When tetragonal Fe5Ho4Si3 (P4mm, tetragonal) is calculated with GGA-PBE (remark: 4f levels left out), the calculated E_CBM − E_VBM over the mesh k-points only (may exceed the true E_g, taken as 0 if below 0.1 eV) is 0.00 eV.
We ran GGA-PBE on hexagonal AuRuMn2Mg2 (P6222, hexagonal) and found that its calculated E_CBM − E_VBM over the mesh k-points only (may exceed the true E_g, taken as 0 if below 0.1 eV) is 0.00 eV.
We ran r2SCAN meta-GGA on monoclinic InV3O7 (P21/m, monoclinic) and found that its calculated E_CBM − E_VBM over the mesh k-points only (may exceed the true E_g, taken as 0 if below 0.1 eV) is 0.00 eV.
We ran GGA-PBE on cubic Mn21B6As2 (Fm-3m, cubic) and found that its calculated E_CBM − E_VBM over the mesh k-points only (may exceed the true E_g, taken as 0 if below 0.1 eV) is 0.00 eV.
When orthorhombic Cu3Fe5Gd2Li2 (Pmmm, orthorhombic) is calculated with PBE+U, the calculated E_CBM − E_VBM over the mesh k-points only (may exceed the true E_g, taken as 0 if below 0.1 eV) is 0.00 eV.
We ran r2SCAN meta-GGA on monoclinic FeMn6LuO12 (C2/m, monoclinic) and found that its calculated E_CBM − E_VBM over the mesh k-points only (may exceed the true E_g, taken as 0 if below 0.1 eV) is 0.00 eV.
We ran r2SCAN meta-GGA on orthorhombic CrIr2Sr3O9 (Cmcm, orthorhombic) and found that its calculated E_CBM − E_VBM over the mesh k-points only (may exceed the true E_g, taken as 0 if below 0.1 eV) is 0.00 eV.
When CsCoCrO4 (Pmmn) is calculated with PBE+U, the calculated E_CBM − E_VBM over the mesh k-points only (may exceed the true E_g, taken as 0 if below 0.1 eV) is 0.51 eV.
When trigonal RbCoF3 (rubidium cobalt fluoride) (P-3m1, trigonal) is calculated with PBE+U, the calculated E_CBM − E_VBM over the mesh k-points only (may exceed the true E_g, taken as 0 if below 0.1 eV) is 3.04 eV.